SiH3SiHSiH3* on Si-terminated C54-TiSi2(111) precovered by F* at 15.4 nm⁻², 1.36 nm² cell; RPBE//rev-vdW-DF2 (remark: the same calculation in rev-vdW-DF2 missed its lab check on clean surfaces; the surface itself rearranges; the layer rearranges into a lower form than its reference; the layer has a lower arrangement that the search missed; may include a further rebuilding of the surface); formation energy (against SiH4(g) and H2(g)): 1.45 eV; change in adsorption energy from the clean surface (positive if weaker): 1.20 eV
MgO (magnesium oxide), Al–Ga complex (Al(Mg)–Ga(Mg)), in its lowest form at each charge; DD-r2SCAN (remark: the pair may not be bound; not checked against measurements); relaxation volume (charge +2, Fermi level at the valence band top): -2.7 Å³; relaxation volume (charge +2, Fermi level at the conduction band bottom): 18.0 Å³; slope of the formation energy with tensile biaxial strain in the (001) plane (charge +2, Fermi level at the valence band top, minimum over orientations): 38 meV/%; slope of the formation energy with tensile biaxial strain in the (001) plane (charge +2, Fermi level at the valence band top, maximum over orientations): 45 meV/%; slope of the formation energy with tensile strain under uniaxial stress along [110] (charge +2, Fermi level at the valence band top, minimum over orientations): 11 meV/%; slope of the formation energy with tensile strain under uniaxial stress along [110] (charge +2, Fermi level at the valence band top, maximum over orientations): 25 meV/%
non-crystalline Ga2O3, O atom (bonded to 3 Ga; 2.84 Å from the defect) at an O vacancy (charge 0; the missing O was bonded to 3 Ga; nearest metals Ga at 1.4 Å, Ga at 1.7 Å, Ga at 2.3 Å, Ga at 3.0 Å and Ga at 3.6 Å); r²SCAN (remark: not checked against measurements; a learned potential made the glass; with the core hole its sign may differ); initial-state O 1s binding-energy shift (relative to its element's mean in the defect-free film): -0.19 eV; initial-state O 1s binding-energy shift (relative to the same atom without the defect): -0.26 eV
homogeneous gas reaction in which SiH2ClCH3 and SiH4 swap ligands to yield SiH3Cl and SiH3CH3; transition-state theory with Eckart tunneling on ωB97M-V//ωB97X-D3(BJ) (remark: not checked against measurements); log10 of the reaction probability per collision (100 °C, high-pressure limit): -42.7; log10 of the reaction probability per collision (200 °C, high-pressure limit): -34.7; log10 of the reaction probability per collision (300 °C, high-pressure limit): -29.4; log10 of the reaction probability per collision (400 °C, high-pressure limit): -25.7
In_Hf point defect close to the interface of amorphous HfO2 on amorphous In3GaZn2O8, 5.7 Å into the amorphous HfO2 from interface 1, at a site bonded to 6 O; HSE (remark: one site in one model; one charge is only metastable; the glass itself may hold the carrier; this method missed its lab check; includes rebonding); vertical level above valence band of amorphous In3GaZn2O8 (charge 0 to -1): 1.06 eV; relaxation energy after the vertical transition (charge 0 to -1): 1.30 eV; mass-weighted displacement ΔQ between the charge states (0/-1): 3.9 amu^½ Å
GaAlAs2 (P-4m2) with C on 3.12% of the Al sites (3.4×10²⁰ cm⁻³), ordered alloy, periodic array of neutral dopants, at the undoped r2SCAN lattice; r²SCAN (remark: not checked against measurements); mean linear lattice strain if the cell were freed: -0.218 %; lattice strain along c if the cell were freed: -0.209 %; lattice strain perpendicular to c if the cell were freed: -0.223 %; linear lattice strain per dopant density: -6.39 Å³; theoretical change in the band gap from the dopants' lattice strain alone: 0.021 eV
bare 4H-SiC(11-20), C atom (bonded to 2 H, O and C) of intact adsorbed EtOH, coverage 0.93 per nm²; HSE06 ΔSCF on r2SCAN+rVV10 geometries (remark: not checked against measurements; at best metastable, as a reacted form is lower; less sure, as electrons probably drifted into a level that the hole pulls down); core-level C 1s binding-energy shift (relative to C bonded to 2 H, O and C in gaseous EtOH): -0.04 eV
vacant O site near the junction of HfSiO4 with the (001) surface of Si, 2.7 Å into the amorphous HfSiO4 from interface 1, the upper (001) face of Si against HfSiO4, total charge 0, reaction: the O vacancy + H2 → 2 H on its cations; r2SCAN+rVV10 + transition-state theory with a kT/h prefactor (remark: one path at one site in one model; not checked against measurements); log10 of the zero-point-corrected forward rate per second (at 125 °C): 5.5; log10 of the zero-point-corrected forward rate per second (at 400 °C): 8.8
GaAs (gallium arsenide), B–vacancy complex (B(Ga)–Vac(As)), net spin 1 μB at charge 0 and 0 μB at charge -1, in a metastable form at charge 0; HSE (remark: the same atoms are lower as another defect; a lower electronic state was found; the pair isn't bound at some charges; such energies were too low in their lab check); vertical photoionization energy (electron release from charge -1): 0.80 eV; vertical emission energy if radiative (hole capture at charge -1): 0.55 eV
[TiF(OH)3(H2O)2]⁻(aq), distorted octahedral, doublet; ωB97M-V/SMD//B3LYP-D4 with no outer waters; HOMO energy: -6.832 eV; LUMO energy (may be a diffuse state): 0.672 eV; continuum solvation energy: -388.9 kJ/mol; dipole moment (about the center of mass): 11.34 D
organosilicate glass (SiCOH) with CH3/Si = 1 (Si22C22O33H66 model), reaction Si-CH3 + HBr → Si-Br + CH4 of one molecule with one Si-CH3 bond, at one 1.84 Å bond picked as typical, with the attacked Si bonded to 3 O and 1 C, and the leaving C to 3 H and 1 Si at angles of 109°, 112° and 112° to the bond; transition-state theory on r2SCAN+rVV10 (remark: not checked against measurements; the glass is a bond-switching model; no tunnelling or back reaction); log10 of the prefactor in s⁻¹ (including the zero-point term, 25 °C): 11.9; log10 of the rate constant in s⁻¹ (once the molecule is beside the bond, 400 °C): -2.3; log10 of the rate per bond in s⁻¹ (in equilibrium with the gas at 1 bar, 400 °C): -6.1; log10 of the prefactor in s⁻¹ (including the zero-point term, 400 °C): 12.3; log10 of the rate constant in s⁻¹ (once the molecule is beside the bond, 900 °C): 4.0; log10 of the rate per bond in s⁻¹ (in equilibrium with the gas at 1 bar, 900 °C): -1.0
homogeneous gas-phase protolytic reaction between AlH(CH3)I and HI producing AlHI2 and CH4; PBE0-D3(BJ)//ωB97X-D3(BJ) (remark: the same calculation in ωB97M-V missed its lab check on activation energies); activation enthalpy at 298 K (from separated reactants, singlet path): -2.2 kJ/mol